B2GP-PLYP-D3(BJ)//ωB97X-D3(BJ) gives the gas-phase ion-pair formation e⁻ + InCl(NEt2) → In(NEt2)⁺ + Cl⁻ + e⁻ (remark: not checked against measurements) a thermochemical onset at 0 K of 5.61 eV.